| formula | space group | case | experiment | functional | remark | result |
|---|---|---|---|---|---|---|
| Sc2ZrIr9 | P4/mmm | neutral N interstitial, 24-atom cell, from the pure elements | - | r2SCAN meta-GGA | - | defect formation energy 0.94 eV |
| 8H-ZnS | - | fluorine incorporated on the sulfur sublattice (site 3 of 4), doped with 12.5% fluorine | undoped ZnS (8H, P63mc): band gap 3.83 eV | HSE06 hybrid DFT | - | calculated widest gap near the Fermi level 1.102 eV; calculated gap between filled and empty levels 0.000 eV |
| triclinic Al<sub>2</sub>CdS<sub>3</sub>Se | P1, no. 1 | chlorine incorporated on the selenium sublattice, 1/5 substitution | - | HSE06 hybrid DFT | doubtful: it includes the strain energy of another functional's geometry | substitution energy 1.57 eV |
| BiSb3Se4Te2 | Cm | sheet, 3 layers | - | HSE06@PBE | doubtful | electron affinity 4.60 eV |
| CsRb4I5 | R-3m | Sr substituting for Rb (site 2 of 2), 1 in 12 | - | DFT-LDA | doubtful: it includes the strain energy of another functional's geometry | substitution energy 1.09 eV |
| SnSe | P21/m | - | - | rVV10 | - | mean electron mass 0.21 m_e |
| tetragonal BiSn<sub>4</sub>La<sub>3</sub> | I4/mcm, no. 140 | germanium incorporated on the bismuth sublattice, 1/4 substitution | - | HSE06 hybrid DFT | - | substitution energy 0.15 eV |
| rhombohedral MoV<sub>6</sub> | R-3, no. 148 | - | - | r2SCAN+SOC | - | volume 13.6 Å³/atom |
| monoclinic PtSrBaO<sub>3</sub> | C2/m, no. 12 | - | - | HSE06 hybrid DFT | - | calculated smallest direct gap 2.119 eV |
| rhombohedral IrSr<sub>3</sub>LiO<sub>6</sub> | R-3c, no. 167 | palladium incorporated on the iridium sublattice, 1/4 substitution | - | r2SCAN+rVV10 | - | density of states within about 0.4 eV of the Fermi level 0.227 states/eV per atom; spin polarisation near the Fermi level -96.66 %; net spin moment of the cell 7 μB; largest spin moment on one atom 1.121 μB |
| cubic perovskite NbBaO<sub>3</sub> | Pm-3m, no. 221 | - | - | r2SCAN meta-GGA | - | density of states within about 0.4 eV of the Fermi level 0.253 states/eV per atom |
| tetragonal PdTa | P4/nmm, no. 129 | cadmium incorporated on the tantalum sublattice, 1/16 substitution | - | PET-OMat-S (machine-learned potential) | - | substitution energy 1.19 eV |
| Ba5Ga5Sn | P-6m2 | Hf substituting for Ba (14-fold site), 1 in 15 | - | r2SCAN meta-GGA | - | lattice constant a 5.920 Å; lattice constant c 10.93 Å; mean distance from the doped site to its 14 nearest neighbours 3.360 Å; change in volume per atom -3.540 % |
| tetragonal Pd<sub>5</sub>LaP | P4/mmm, no. 123 | barium incorporated on the lanthanum sublattice, 1/4 substitution | - | vdW-DF | doubtful: it includes the strain energy of another functional's geometry | substitution energy 1.57 eV |
| Ni4CuAl3 | P4/mmm | - | - | DFT (PBEsol) | - | energy of formation -0.52 eV/atom |
| rhombohedral MnTl<sub>2</sub>GeCl<sub>6</sub> | R-3, no. 148 | - | - | DFT-LDA | not the ground state; doubtful: it includes the strain energy of another functional's geometry | energy of formation -1.12 eV/atom |